DFT results

At the r2SCAN+U level, TiGeVO6 [P42nm] shows an elastic shear modulus of 129 GPa, an elastic modulus (E) of 326 GPa, a Poisson coefficient of 0.27, a D_calc of 5.00 g/cm3, a bulk modulus under hydrostatic loading of 227 GPa and a universal anisotropy of 1.1.
At the r2SCAN+rVV10 level, GaMgLa2Se5 [Cmc21] shows an avg. Bader vol. (La) of 22.2 Å3, an avg. Bader vol. (Mg) of 6.2 Å3, an avg. Bader vol. (Ga) of 14.3 Å3 and an avg. Bader vol. (Se) of 31.2 Å3.
According to r2SCAN, barium gallate [P63] has a computed bandgap energy of 3.76 eV.
At the r2SCAN+rVV10 level, Tl3Sc3HfTe8 [R-3m] shows a principal EFG component V_zz at the Tl site of -5.55 ×10²¹ V/m², an EFG asymmetry (Tl) of 0.00, a principal EFG component V_zz at the Sc site of -0.72 ×10²¹ V/m², an EFG asymmetry (Sc) of 0.55, a magnitude of the Sc quadrupole coupling constant of 3.85 MHz and a maximum scandium nuclear quadrupole resonance (NQR) frequency of 0.799 MHz.
According to r2SCAN, Sn2GaBa8 [C2/m] has a net spin moment of 0.00 μB per atom.
According to r2SCAN, Ca2YZn3 [P4/mmm] has an elastic shear modulus of 28.3 GPa, an elastic modulus (E) of 70.0 GPa, a Poisson coefficient of 0.24, a D_calc of 4.26 g/cm3, a bulk modulus under hydrostatic loading of 44.2 GPa and a universal anisotropy of 0.74.
According to r2SCAN+rVV10, In4AuS3 [Pmmn] has an orbital-resolved DOS at E_F for Au 5d (eV⁻¹ per Au atom) of 0.057, an orbital-resolved DOS at E_F for In 5s (eV⁻¹ per In atom) of 0.11, an orbital-resolved DOS at E_F for In 5p (eV⁻¹ per In atom) of 0.19 and an orbital-resolved DOS at E_F for S 3p (eV⁻¹ per S atom) of 0.11.
According to HSE06, MoBiO4 [Cmcm] has a largest unsigned sphere-projected magnetic moment among molybdenum sites of 0.15 μB.
At the r2SCAN level, ZnCa4 [I4/mmm] shows a mean Bader effective charge Q_B of Ca of 0.55 e and a mean Bader effective charge Q_B of Zn of -2.06 e.
According to r2SCAN+rVV10, BiBa2S3 [Immm] has a R(450 nm) of 22 %, a R(550 nm) of 29 %, a R(633 nm) of 27 % and a R(650 nm) of 27 %.
At the r2SCAN level, CuCo4Sc5 [P4/mmm] shows a shortest Sc–Co distance of 2.68 Å and a shortest Sc–Cu distance of 2.81 Å.
According to r2SCAN, Sn2Al3FeZr3 [P-62m] has a number of electrons in occupied 5s states per Sn atom of 1.2, a band center ε_5s − E_F of occupied Sn states of -8.63 eV, a number of electrons in occupied 5p states per Sn atom of 3.0 and a band center ε_5p − E_F of occupied Sn states of -3.45 eV.